Calculated properties

| Compound | Symmetry | Case | Functional | Remark | Result | experiment |
|---|---|---|---|---|---|---|
| tetragonal Ga2Si | I41/amd | - | r²SCAN | - | formation enthalpy 0.39 eV/atom | - |
| orthorhombic GaInS3 | Cmc21 | - | r²SCAN+rVV10, at 300 K with vibrations | - | r2SCAN volume at 300 K including vibrational effects 22.52 Å3/atom | - |
| Ti4ZnO2 | Cmcm | - | r²SCAN | the magnetic order is undecided | maximum local moment m_max 0.31 Bohr magnetons; magnetisation μ0M 0.00 T; abs((N_↑ − N_↓)/(N_↑ + N_↓)) at EF 0.00 %; energy advantage of parallel spin alignment over the best alternative arrangement -5 meV per magnetic atom | - |
| monoclinic NaCaBe2B2O6F | Cc | - | r²SCANh | without LO-TO splitting | highest optical phonon frequency at Γ 1317 cm^-1 | - |
| Cu2Sb | P4/nmm | - | GGA-PBEsol | - | magnetization M 0.00 μB per atom | - |
| monoclinic KNbO8P2 | P21/c | - | r²SCAN | - | magnetization M 0.00 μB per atom | - |
| cubic CeBa6O8 | Fm-3m | (311) facet | r²SCAN | - | surface energy γ 0.71 J/m² | - |
| monoclinic Er6C3Te2 | C2/m | - | r²SCAN | - | density ρ 8.70 g cm⁻³; energy relative to competing phases -5 meV/atom; electronic density of states at the Fermi level N(EF) 0.29 per eV per atom | - |
| rhombohedral Bi2Te3 | R-3m | - | HSE06 | - | formation enthalpy -0.26 eV/atom | formation enthalpy = -78.7 kJ/mol (hexagonal, 298 K) |
| trigonal PtRb2C2 | P-3m1 | temperature: 300, grain: 20, mass of: Rb, mass: 300.0 | Boltzmann equation in r²SCAN, with Rb's mass set to 300 | - | coherence fraction κC/(κP + κC) at 300 K from r2SCAN BTE calculations with one element's mass modified 1.30 %; Γ_4ph/Γ_total of heat-carrying phonons at 300 K (r2SCAN, BTE, mass of one element changed) 17.5 %; phonon mean free path at 50% cumulative lattice thermal conductivity at 300 K (BTE, r2SCAN, one element's mass changed) 26.9 nm; lattice thermal conductivity along the a axis at 300 K from the Boltzmann transport equation in r2SCAN with the atomic mass of one element changed 1.20 W m⁻¹ K⁻¹; b-axis lattice thermal conductivity at 300 K (BTE, r2SCAN) with the atomic mass of one element changed 1.20 W m⁻¹ K⁻¹; phonon thermal conductivity in the c direction at 300 K from the BTE with r2SCAN force constants and one element assigned a different mass 19.23 W m⁻¹ K⁻¹ | - |
| Rb3In2As2 | Immm | (017) surface | r²SCAN+rVV10 | - | surface energy γ 0.36 J/m² | - |
| orthorhombic MoW2Ti3B4 | Amm2 | - | r²SCAN | - | shear elastic modulus 204 GPa; Young modulus 487 GPa | - |